Formula & Space group & System & Theory & Remark & Change in relaxed ideal work of fracture per Sn atom (energy at the new surface minus that in the bulk, negative if embrittling) [eV] & Relative change in relaxed W_sep vs. the pure crystal [%] \\
\hline
cubic Cu & Fm-3m & cleavage along a (110) plane doped with Sn at Cu sites, Γ_Sn = 2.77 nm⁻² (1 per 4 primitive 2D cells), cell charge q = 0, cleaved between atomic planes spaced by 1.26 Å & RPBE on rescaled r2SCAN geometries & the same calculation in r2SCAN missed its lab check & -1.29 & -20.4 \\